Simulation summary

According to r2SCAN+rVV10, PH3 adsorbed on GaN(10-10), with one F on each top Ga and one H on each top N (coverage 1.01 per nm², intact) has a shortest nonbonded distance from adsorbate P to surface H of 2.72 Å and a largest change in P-H bond length on adsorption of -0.007 Å.